Calculated properties

[SOGGA] NaMoF6 (001) (Fm-3m), 12.6 Å film: magnetization M = 0.12 Bohr magnetons per atom
[DFT (PBEsol)] gadolinium oxytelluride (I4/mmm): magnetization M = 2.80 Bohr magnetons per atom
[vdW-DF-cx] CoPt4, (10-11)-cut slab, about 7 Å thick ({733} on the underlying cubic axes), with Ir for the outermost Pt: magnetization M = 0.55 Bohr magnetons per atom
[HSE06 hybrid DFT] Zr3Cr2N5 (C2/m), (100) surface, 4.4 Å film: magnetization M = 0.69 Bohr magnetons per atom
[r2SCAN meta-GGA] potassium manganese fluoride, (100)-cut slab, about 9 Å thick, with Br for the outermost F: magnetization M = 1.00 Bohr magnetons per atom
[DFT-LDA] Y4Co4InGa (P4/m) (remark: doubtful): magnetization M = 0.09 Bohr magnetons per atom
[HSE06 hybrid DFT] Rh2Ni3 (10-11) (R-3m), 6.7 Å film: magnetization M = 0.81 Bohr magnetons per atom
[DFT-LDA] Pu2Zn3Ga (R-3m): magnetization M = 1.78 Bohr magnetons per atom
[HSE06 hybrid DFT] Cs2IrCl4Br2 (100) (I4/mmm), 7.4 Å film: magnetization M = 0.11 Bohr magnetons per atom
[r2SCAN meta-GGA] Fe3Si4 (010) (C2/m), 9.0 Å film: magnetization M = 0.83 Bohr magnetons per atom
[r2SCAN meta-GGA] Fe2Ir3Zn (101) (P4/mmm), 5.2 Å film: magnetization M = 1.27 Bohr magnetons per atom
[r2SCAN meta-GGA] double perovskite Ca2CoTeO6 (remark: doubtful: the cell isn't fully relaxed): magnetization M = 0.30 Bohr magnetons per atom
[vdW-DF-cx] MnFe3Co2 (Cmmm): magnetization M = 2.13 Bohr magnetons per atom
[SOGGA] Fe5Sn (P2/m): magnetization M = 1.75 Bohr magnetons per atom
[AM05] MnCo (10-10) (P-3m1), 6.3 Å film (remark: doubtful): magnetization M = 0.78 Bohr magnetons per atom
[DFT (PBEsol)] Ba4MnNi3As4N2 (P1): magnetization M = 0.04 Bohr magnetons per atom
[DFT (PBEsol)] FePt4Ni4 (110) (I4/mmm), 11.1 Å film: magnetization M = 0.79 Bohr magnetons per atom
[DFT (PBEsol)] PuCu2Si2 (100) (I4/mmm), 5.9 Å film (remark: not the ground state): magnetization M = 1.11 Bohr magnetons per atom
[DFT (PBEsol)] NiCu (001) (C2/m), 3.8 Å film: magnetization M = 0.13 Bohr magnetons per atom
[DFT (PBEsol)] Mg2ZnNiO4 (Cmmm) (remark: not the ground state): magnetization M = 0.25 Bohr magnetons per atom
[BEEF-vdW] BiMnO3 (Pnma), (001) surface, 10.8 Å film: magnetization M = 0.80 Bohr magnetons per atom
[BEEF-vdW] VSnO4 (100) (I41md), 9.8 Å film: magnetization M = 0.17 Bohr magnetons per atom
[EV93] Rh, (0001) film, about 13 Å thick, with Ni for the outermost Rh: magnetization M = 0.43 Bohr magnetons per atom
[r2SCAN meta-GGA] CrNi4 (001) (I4/m), 3.4 Å film: magnetization M = 1.46 Bohr magnetons per atom